DFT results

Formula & System & Method & Remark & Minimum segregation energy over all sites, relative to a substitutional site in bulk Rh (negative if bound) [eV] \\
\hline
Mn at the Σ5 (001) twist grain boundary in fcc Rh & one solute atom per 0.72 nm² & DFT (PBEsol) & the same calculation in r2SCAN missed its lab check & 0.04 \\